{"compound": "InGaZnO4 in a low-density amorphous state at 4.75 g/cm³", "system": "O atom (bonded to 1 In, 1 Ga and 1 Zn at 1.84 to 2.12 Å), no defects, quench #5", "method": "LAK on r²SCAN geometries", "remark": "such values missed their lab check; a learned potential made the glass", "¹⁷O quadrupolar coupling constant C_Q [MHz]": 3.41}